When MgAs2Te4 (R-3m) is calculated with r2SCAN + spin-orbit coupling, the valence-band spin-splitting energy is 0.00 meV, the spin-splitting parameter α of the valence band is 0.00 eV Å, the spin splitting of the conduction band is 0.00 meV and the spin-splitting parameter α of the conduction band is 0.00 eV Å.